Calculated properties

A substitutional oxygen impurity next to a substitutional magnesium impurity in diamond (C) (charge 0, C1 but nearly Cs symmetry, atom: the defect's O, with 2 C and 1 Mg as neighbours) was studied in PBEsol at r2SCAN's lattice (remark: the ground state's spin is unsure), where its ω$_{E}$ (stiffest axis, all other atoms clamped) equals 886 1/cm.
C on Si's site next to F on C's site in 4H-SiC [P63mc] (4H polytype, charge +2, Cs symmetry, atom: the defect's C, with 3 C as neighbours) was studied in r²SCAN, where its ω$_{E}$ (stiffest axis, all other atoms clamped) equals 791 1/cm, its Einstein wavenumber along the intermediate principal axis (all other atoms fixed) equals 778 1/cm and its lowest principal Einstein frequency of the atom with the rest of the lattice held fixed equals 514 1/cm.
Oxygen at the nitrogen position in AlN (aluminum nitride) (charge -1, Cs symmetry, atom: the defect's O, with 3 Al as neighbours) was studied in r²SCAN, where its ω$_{E}$ (stiffest axis, all other atoms clamped) equals 700 1/cm, its Einstein wavenumber along the intermediate principal axis (all other atoms fixed) equals 549 1/cm and its lowest principal Einstein frequency of the atom with the rest of the lattice held fixed equals 328 1/cm.
Within r²SCAN, C on O's site next to Mg on Hf's site in HfO2 [Pca21] (charge -1, at a 3-fold site of O, C1 symmetry, atom: the defect's C, with 1 O, 3 Hf and 1 Mg as neighbours) is found to have an ω$_{E}$ (stiffest axis, all other atoms clamped) of 800 1/cm, an Einstein wavenumber along the intermediate principal axis (all other atoms fixed) of 553 1/cm and a lowest principal Einstein frequency of the atom with the rest of the lattice held fixed of 451 1/cm.